Calculated properties

| Formula | Case | Theory | Remark | Average bond length for the stretching mode [Å] | Axial component of the bond's Cartesian interatomic force constant [eV/Å²] | Portion of the band attributable to the stated motion [%] |
|---|---|---|---|---|---|---|
| hydroxylated α-cristobalite SiO₂(101) (single silanols, 4.9 OH/nm²) | band of the Si-O stretch of OH bonded to Si (mixed with the bend of OH bonded to Hf and Si; motion of the slab's own bonds; 2 modes per cell) at the reacting site after the step Hf-O-H* + Zr(NMe2)4 → Hf-O-Zr(NMe2)3* + HNMe2 (earlier: HfCl4 binds at O-H and loses Cl as HCl, then H2O replaces the grafted group's Cl with OH, releasing HCl (three times)), lateral cell size 1.6 nm² | r²SCAN+rVV10 | the product may have lower forms | 1.602 | 29.4 | 45 |